Calculated properties

Calculations on tetragonal Ti2Ni2GeSb (space group I-42d, no. 122) with r2SCAN meta-GGA yield a dNN(Ti–Ni) of 2.43 angstrom, a dNN(Ni–Ge) of 2.46 angstrom and a dNN(Ni–Sb) of 2.53 angstrom. With r²SCAN+rVV10, we obtain for Ba2BiAlTe5 (space group Cmc21) a zz component of the Bi electric-field-gradient tensor in its principal axis system of -15.5 ×10²¹ V/m², a Bi quadrupolar asymmetry parameter ηQ of 0.10, a modulus of the bismuth nuclear quadrupole coupling e²Qq/h of 158 MHz, a highest-frequency Bi NQR line of 26.4 MHz, a zz component of the Al electric-field-gradient tensor in its principal axis system of -1.18 ×10²¹ V/m² and an Al quadrupolar asymmetry parameter ηQ of 0.38. Calculations on orthorhombic Ni2Pt (space group Cmcm, no. 63) with r2SCAN meta-GGA yield a mean imaginary part of the interband dielectric function from 800 to 2500 nm of 47. Calculations on trigonal Li2CeP2 (space group P-3m1, no. 164) with r2SCAN meta-GGA yield a Bader volume averaged over Li sites of 3.8 Å3, a Bader volume averaged over Ce sites of 19.7 Å3 and a Bader volume averaged over P sites of 36.1 Å3. Calculations on BaPbHgO2I2 (space group Cm) with HSE06 hybrid DFT yield a calculated energy band gap of 3.40 eV. With r2SCAN meta-GGA, we obtain for monoclinic SrDyF5 (space group C2/c, no. 15) a density of states effective mass for electrons of 0.78 mₑ, an effective DOS Nc (T = 300 K) of 1.7e+19 cm^-3, a splitting between the lowest and second-lowest conduction bands of 0.48 eV, an effective hole mass of 4.3 mₑ, a mh* (DOS) of 3.9 mₑ and an effective valence band density of states (300 K) of 1.9e+20 cm^-3. With r2SCAN meta-GGA, we obtain for tetragonal Y2Au2Al (space group P4/mbm, no. 127) a density of states at the Fermi level with spin-orbit coupling of 0.65 per eV per atom. Calculations on Hf2ON2 (space group P1) with r2SCAN meta-GGA yield a first-order pressure coefficient of the electronic gap of -3.6 meV/GPa, a calculated slope of Eg versus the natural logarithm of volume of 0.81 eV, a calculated change in the smallest direct energy gap per unit volumetric strain of 0.81 eV and a bulk modulus of 226 GPa. With r2SCAN meta-GGA, we obtain for orthorhombic Ni6S5 (space group Cmc21, no. 36) a Ni 3d partial density of states at the Fermi level per eV per Ni atom of 0.54 and a S 3p partial density of states at the Fermi level per eV per S atom of 0.34. Calculations on monoclinic GaTeS3 (space group P21/c, no. 14) with HSE06 hybrid DFT yield a calculated energy band gap of 0.67 eV. With r2SCAN meta-GGA, we obtain for orthorhombic Ca3ZnAl (space group Cmcm, no. 63) an imaginary part of the interband dielectric function at 3 eV of 6.4 and an imaginary part of the interband dielectric function at 5 eV of 3.2. With r2SCAN meta-GGA, we obtain for monoclinic BaNpO2(PO4)·H2O (space group P21/c, no. 14) a Np-site μ_spin magnitude (incl. SOC) of 1.47 μB. With r2SCAN meta-GGA, we obtain for rhombohedral La2Ni16In (space group R3m, no. 160) a magnetic moment of 0.33 Bohr magnetons per atom. With r2SCAN meta-GGA, we obtain for tetragonal Ca2ScPt3Ge4 (space group P-4m2, no. 115) a density of states at the Fermi level with spin-orbit coupling of 0.48 per eV per atom. With r²SCAN+U+rVV10, we obtain for triclinic Cs2VI4Br2 (space group P-1, no. 2) an energy above the convex hull of 97 meV/atom, a calculated density of 4.71 g/cm^3 and a SOC-corrected formation energy of -1.144 eV/atom. With r2SCAN meta-GGA, we obtain for rhombohedral AgZn5Ga4 (space group R-3m, no. 166) a bulk modulus of 77 GPa.